Simulation summary

Q: What does r2SCAN+rVV10 give for a freestanding (001)-oriented film of TiO2 in the α-PbO2 structure (Pbcn, 10 cation layers thick) (indexed on a 4.5 × 5.5 × 4.9 Å cell, bare) (remark: not checked against measurements; the k-mesh can miss a band edge)?
A: The electron affinity from the bulk CBM, averaged over both surfaces is 4.40 eV.

Task: estimate the one-shot HSE06 on r2SCAN+rVV10 orbitals and geometries result for a free-standing α-Al2O3(01-12) slab (corundum, R-3c) with 8 cation layers (indexed on a 4.8 × 4.8 × 13.0 Å cell, with 1 HCl taken up on each face per 24 Å² cell) (remark: not checked against measurements; sensitive to the arrangement of H; the k-mesh can miss a band edge).
Answer: electron affinity from the bulk CBM, averaged over both surfaces 1.79 eV

Q: What does one-shot HSE06 on r2SCAN+rVV10 orbitals and geometries give for an isolated slab with 8 metal-atom layers built from bulk P42/nmc HfO2 in the (100) orientation (indexed on a 3.6 × 3.6 × 5.2 Å cell, with 3 × (O replaced by NH) on each face per 37 Å² cell) (remark: not checked against measurements; it may have no barrier to the lower form; sensitive to the arrangement of H; only metastable; the k-mesh can miss a band edge)?
A: The electron affinity from the bulk CBM, averaged over both surfaces is -0.20 eV.

Q: What does one-shot HSE06 on r2SCAN+rVV10 orbitals and geometries give for a free-standing (100) film of 4 cation layers cut from polar orthorhombic (Pca21) ZrO2 (polar axis c, with 2 × (O replaced by 2 F) on each face per 26 Å² cell) (remark: not checked against measurements; the k-mesh can miss a band edge)?
A: The electron affinity from the bulk CBM, averaged over both surfaces is 4.53 eV.

Task: estimate the r2SCAN+rVV10 result for an m-Hf0.5Zr0.5O2 (011) slab in vacuum (P21/c, 6 cation layers) (Hf and Zr in alternate planes, bare) (remark: not checked against measurements; the k-mesh can miss a band edge).
Answer: electron affinity from the bulk CBM, averaged over both surfaces 2.04 eV

Task: estimate the HSE06 on r2SCAN+rVV10 geometries result for free-standing wz-AlN(11-20) (bulk space group P6_3mc, thickness of 3 cation layers) (bare) (remark: not checked against measurements; the k-mesh can miss a band edge).
Answer: electron affinity from the bulk CBM, averaged over both surfaces 0.78 eV

Task: estimate the one-shot HSE06 on r2SCAN+rVV10 orbitals and geometries result for a (110) slab in vacuum with 10 cation layers cleaved from bulk rock-salt GaN (space group Fm-3m) (bare) (remark: not checked against measurements; it may have no barrier to the lower form; only metastable; the k-mesh can miss a band edge).
Answer: electron affinity from the bulk CBM, averaged over both surfaces 3.95 eV

Task: estimate the one-shot HSE06 on r2SCAN+rVV10 orbitals and geometries result for free-standing wz-ZnO(10-10) (bulk space group P6_3mc, thickness of 5 cation layers) (bare) (remark: not checked against measurements; the k-mesh can miss a band edge).
Answer: electron affinity from the bulk CBM, averaged over both surfaces 4.75 eV

Task: estimate the r2SCAN+rVV10 result for an unsupported 4-cation-layer slab model of the rutile (P42/mnm) GeO2 (110) surface (2×1 cell, with 5 H2O taken up on each face per 36 Å² cell) (remark: not checked against measurements; some molecules are loosely bound and turn easily; sensitive to the arrangement of H; the k-mesh can miss a band edge).
Answer: electron affinity from the bulk CBM, averaged over both surfaces 3.08 eV

Q: What does r2SCAN+rVV10 give for a free-standing α-Ga2O3(11-20) slab (corundum, R-3c) with 7 cation layers (indexed on a 5.0 × 5.0 × 13.4 Å cell, bare) (remark: not checked against measurements; the k-mesh can miss a band edge)?
A: The electron affinity from the bulk CBM, averaged over both surfaces is 4.86 eV.